Computed values

amorphous indium gallium oxide with an atomic In:Ga ratio of 2:1, In atom (bonded to 5 O; 2.98 Å from the defect) at an O vacancy holding two H (charge +2; as one H on metal and a hydroxyl; the missing O was bonded to 1 In and 2 Ga; nearest metals Ga at 2.0 Å, Ga at 2.1 Å, In at 2.4 Å, In at 3.0 Å and Ga at 3.7 Å) | LAK on r2SCAN geometries (remark: such values missed their lab check, which had only other elements; a learned potential made the glass) | ¹¹⁵In quadrupolar coupling constant C_Q -253 MHz
a-InGaZnO (In:Ga:Zn = 2:1:2), In atom (bonded to 4 O; to 5 O without the defect; 2.59 Å from the defect) at interstitial H (charge -1; as a hydroxyl; nearest metals In at 2.6 Å, In at 2.7 Å, Ga at 2.7 Å, In at 2.8 Å and In at 3.0 Å) | DFT (r2SCAN) (remark: such values missed their lab check, which had only other elements; a learned potential made the glass; it may ionize in a larger cell; metals trap two of the electrons, and in HSE06 such forms are almost never as stable as charge +1; includes a lasting rearrangement of the glass; the sign means little, as η is near 1) | ¹¹⁵In quadrupolar coupling constant C_Q -160 MHz | EFG tensor asymmetry 0.97
amorphous In-Ga-Zn oxide (In:Ga:Zn = 3:2:1), In atom (bonded to 5 O at 2.06 to 2.32 Å) (the higher in coupling of 2 such), defect-free, quenched sample 7 | LAK on r2SCAN geometries (remark: such values missed their lab check, which had only other elements; a learned potential made the glass) | ¹¹⁵In quadrupolar coupling constant C_Q 450 MHz
amorphous indium gallium oxide with an atomic In:Ga ratio of 1:2, In atom (bonded to 7 O; 3.02 Å from the defect) at interstitial H (charge -1; as a hydroxyl; nearest metals Ga at 2.3 Å, Ga at 2.5 Å, In at 2.5 Å, Ga at 2.9 Å and In at 3.0 Å) | DFT (r2SCAN) (remark: such values missed their lab check, which had only other elements; a learned potential made the glass; metals trap two of the electrons, and in HSE06 such forms are almost never as stable as charge +1; includes a lasting rearrangement of the glass) | ¹¹⁵In quadrupolar coupling constant C_Q 243 MHz | EFG tensor asymmetry 0.34
a-InGaZnO (In:Ga:Zn = 3:1:1), In atom (bonded to 6 O; to 5 O without the defect; 3.71 Å from the defect) at an O vacancy holding one H (charge -1; as H on metal; the missing O was bonded to 2 In and 1 Ga; nearest metals In at 2.0 Å, Ga at 2.2 Å, In at 2.3 Å, In at 3.4 Å and Ga at 3.6 Å) | HSE06 on r2SCAN geometries (remark: such values missed their lab check, which had only other elements; a learned potential made the glass; metals trap two of the electrons, and in HSE06 such forms are almost never as stable as charge +1) | ¹¹⁵In quadrupolar coupling constant C_Q 303 MHz
a-InGaZnO (In:Ga:Zn = 10:1:1), In atom (bonded to 5 O; 3.79 Å from the defect) at an O vacancy with one H 3.1 Å away (charge -1; as H on metal; the missing O was bonded to 4 In; the metals nearest to the vacant site are In at 1.7 Å, In at 1.9 Å, In at 2.2 Å, In at 3.1 Å and In at 3.7 Å) | DFT (r2SCAN) (remark: such values missed their lab check, which had only other elements; a learned potential made the glass; it may ionize in a larger cell; metals trap two of the electrons, and in HSE06 such forms are almost never as stable as charge +1) | ¹¹⁵In quadrupolar coupling constant C_Q 188 MHz | EFG tensor asymmetry 0.60
am-In2O3, In atom (bonded to 5 O and 1 H; to 6 O without the defect; 2.13 Å from the defect) at an O vacancy holding one H (charge +1; as H on metal; the missing O was bonded to 4 In; nearest metals In at 2.0 Å, In at 2.3 Å, In at 2.4 Å, In at 2.8 Å and In at 4.0 Å) | LAK on r2SCAN geometries (remark: such values missed their lab check, which had only other elements; a learned potential made the glass) | ¹¹⁵In quadrupolar coupling constant C_Q -230 MHz
amorphous indium zinc oxide with an atomic In:Zn ratio of 1:2, In atom (bonded to 6 O; 3.86 Å from the defect) at interstitial H (charge -1; as a hydroxyl; nearest metals Zn at 2.3 Å, In at 2.4 Å, Zn at 2.5 Å, Zn at 2.6 Å and In at 3.1 Å) | LAK on r2SCAN geometries (remark: such values missed their lab check, which had only other elements; a learned potential made the glass; it may ionize in a larger cell; metals trap two of the electrons, and in HSE06 such forms are almost never as stable as charge +1; includes a lasting rearrangement of the glass) | ¹¹⁵In quadrupolar coupling constant C_Q -165 MHz
amorphous indium zinc oxide with an atomic In:Zn ratio of 2:1, In atom (neighbours O at 2.09, 2.11, 2.11, 2.16 and 2.36 Å; H at 1.98 Å; nearest metal Zn at 3.31 Å; 1.95 Å from the defect) at an O vacancy holding one H (charge +1; as H on metal; the missing O was bonded to 3 In and 1 Zn; nearest metals In at 1.9 Å, In at 2.3 Å, In at 2.3 Å, Zn at 2.7 Å and In at 3.3 Å) | HSE06 on r2SCAN geometries (remark: such values missed their lab check, which had only other elements; a learned potential made the glass; the sign means little, as η is near 1) | ¹¹⁵In quadrupolar coupling constant C_Q 138 MHz | EFG tensor asymmetry 0.99
a-InGaZnO (In:Ga:Zn = 5:1:3), In atom (bonded to 5 O; 2.73 Å from the defect) at an O vacancy holding two H (charge +2; as one H on metal and a hydroxyl; the missing O was bonded to 2 In and 2 Zn; nearest metals In at 1.9 Å, Zn at 2.1 Å, Zn at 2.2 Å, In at 2.6 Å and Zn at 3.7 Å) | HSE06 on r2SCAN geometries (remark: such values missed their lab check, which had only other elements; a learned potential made the glass) | ¹¹⁵In quadrupolar coupling constant C_Q -190 MHz
a-InGaZnO (In:Ga:Zn = 4:1:1), In atom (bonded to 6 O at 2.13 to 2.35 Å) (the higher in coupling of 2 such), defect-free quenched configuration #5 | r2SCAN with semicore states (remark: such values missed their lab check, which had only other elements; a learned potential made the glass) | ¹¹⁵In quadrupolar coupling constant C_Q 261 MHz
amorphous indium zinc oxide with an atomic In:Zn ratio of 5:1, In atom (bonded to 6 O; 3.89 Å from the defect) at an O vacancy holding one H (charge +1; as H on metal; the missing O was bonded to 3 In; nearest metals In at 1.9 Å, In at 2.0 Å, In at 2.1 Å, In at 3.6 Å and In at 3.7 Å) | LAK on r2SCAN geometries (remark: such values missed their lab check, which had only other elements; a learned potential made the glass) | ¹¹⁵In quadrupolar coupling constant C_Q 169 MHz
amorphous In-Ga-Zn oxide (In:Ga:Zn = 3:1:2), In atom (bonded to 6 O; 2.76 Å from the defect) at interstitial H (charge -1; as H on metal; nearest metals In at 1.8 Å, Zn at 2.0 Å, Ga at 2.7 Å, In at 2.8 Å and Zn at 2.9 Å) | LAK on r2SCAN geometries (remark: such values missed their lab check, which had only other elements; a learned potential made the glass; usually not the lowest form at this charge; includes a lasting rearrangement of the glass) | ¹¹⁵In quadrupolar coupling constant C_Q 273 MHz
a-InGaZnO (In:Ga:Zn = 1:4:1), In atom (bonded to 5 O; to 6 O without the defect; 2.38 Å from the defect) at an O vacancy holding two H (charge +2; as one H on metal and a hydroxyl; the missing O was bonded to 1 In, 1 Ga and 2 Zn; nearest metals Zn at 1.9 Å, Zn at 2.0 Å, Ga at 2.2 Å, In at 2.4 Å and Ga at 3.5 Å) | LAK on r2SCAN geometries (remark: such values missed their lab check, which had only other elements; a learned potential made the glass; the structure isn't a minimum in HSE06) | ¹¹⁵In quadrupolar coupling constant C_Q 269 MHz